Calculated properties

With r²SCAN with half a core hole, we obtain for an O atom (neighbours Ga at 1.84 Å (which has 3 O), In at 2.12 Å (5 O), In at 2.13 Å (6 O); 2.94 Å from the defect) at an O vacancy (charge 0; the missing O was bonded to 2 Ga and 1 Zn; nearest metals Zn at 1.3 Å, Ga at 1.6 Å, Ga at 1.7 Å, Ga at 3.5 Å and In at 3.8 Å) in amorphous InGaZnO4 of low density (4.75 g/cm³) (remark: such values missed their lab check; a learned potential made the glass) a shift of the onset of the O K-edge absorption (relative to the same atom without the defect) of -0.50 eV and a shift of the centroid of the O K-edge absorption (relative to the same atom without the defect) of 0.02 eV.